With r2SCAN+rVV10, we obtain for a shorted capacitor of polar (Pca21) HfO2 (001) between IrAl(110) electrodes (8 cation planes thick, CsCl-type IrAl strained to fit the film, abrupt single-domain model, polarization counted from cubic fluorite, at the interface that the polarization points away from) (remark: not checked against measurements) an interfacial O–Al contact density (O in the film, Al in the electrode) of 7.6 per nm², a shortest contact distance between film O and electrode Al atoms of 1.75 Å, a mean contact distance between the film's oxygen and the electrode's aluminum atoms of 1.80 Å, an interfacial O–Ir contact density (O in the film, Ir in the electrode) of 6.4 per nm², a shortest contact distance between film O and electrode Ir atoms of 2.15 Å and a mean contact distance between the film's oxygen and the electrode's iridium atoms of 2.19 Å.